{"formula": "AlB2-type HfB2", "sg": "P6/mmm", "case": "+3% uniaxial strain along [0001]", "xc": "DFT-PBEsol", "density of states within about 0.2 eV of the Fermi level [states/eV per atom]": 0.100, "energy relative to the unstrained cell [meV/atom]": 11.25, "uniaxial stress, positive in tension [GPa]": 12.32}
{"formula": "TiNi4Au", "sg": "#216", "case": "at 10 GPa", "xc": "DFT-r2SCAN", "volume [Å³ per atom]": 11.7}
{"formula": "SbOBr", "sg": "#129", "xc": "HSE03", "calculated smallest direct gap [eV]": 2.901, "median energy of the optical transitions [eV]": 6.000}
{"formula": "In3BN3P", "sg": "#8", "xc": "DFT-r2SCAN", "volume [Å³ per atom]": 15.3}
{"formula": "FeMn3Ni3", "sg": "#1", "xc": "DFT-PBEsol", "density of states within about 0.4 eV of the Fermi level [states/eV per atom]": 1.265, "largest spin moment on one atom [μB]": 2.317}
{"formula": "T-phase BiFeO3", "xc": "DFT-HSE06", "net magnetic moment [μB per atom]": 0.00, "measured": "BiFeO3 (perovskite): saturation moment per atom 0.01 μB (in a saturating field, 5 K, weak ferromagnetism of canted antiferromagnet, epitaxial film, SQUID magnetometry)"}
{"formula": "Ba2Pd4AuSb3", "sg": "#115", "xc": "DFT-HSE06", "calculated band gap [eV]": 0.00}
{"formula": "Zr2InGe", "sg": "#123", "xc": "DFT-r2SCAN", "calculated band gap [eV]": 0.00}